Simulation summary

| crystal | symmetry | functional | result |
|---|---|---|---|
| Ba2ThTe4 | Cmmm | r2SCAN+rVV10 | density ρ 5.18 g/cm³; decomposition energy ΔEd (compound minus competing phases) 70 meV atom⁻¹; cohesive energy per atom 4.75 eV/atom |
| CaY2Co2Ni7 | R-3m | r²SCAN | density ρ 7.22 g/cm³; cohesive energy per atom 4.57 eV/atom; total density of states (TDOS) at EF 0.77 per eV per atom |
| SrCuN | Pmmm | r²SCAN | density ρ 5.26 g/cm³; decomposition energy ΔEd (compound minus competing phases) 40 meV atom⁻¹; total density of states (TDOS) at EF 0.047 per eV per atom |
| Hg4O2BrF | C2 | r2SCAN+rVV10 | density ρ 9.79 g/cm³; decomposition energy ΔEd (compound minus competing phases) 32 meV atom⁻¹; cohesive energy per atom 2.04 eV/atom |
| K2HgS2 | Pbcm | r2SCAN+rVV10 | density ρ 3.83 g/cm³; decomposition energy ΔEd (compound minus competing phases) -42 meV atom⁻¹; cohesive energy per atom 2.75 eV/atom |
| CsCu4Sb2 | Cmmm | r2SCAN+rVV10 | density ρ 6.48 g/cm³; decomposition energy ΔEd (compound minus competing phases) 94 meV atom⁻¹; cohesive energy per atom 3.37 eV/atom; total density of states (TDOS) at EF 0.33 per eV per atom |
| Cs3LiF4 | C2/m | r²SCAN | density ρ 4.50 g/cm³; decomposition energy ΔEd (compound minus competing phases) 12 meV atom⁻¹; cohesive energy per atom 3.82 eV/atom |
| Mg3WN4 | I-42m | r²SCAN | density ρ 5.03 g/cm³; decomposition energy ΔEd (compound minus competing phases) 39 meV atom⁻¹; cohesive energy per atom 5.07 eV/atom |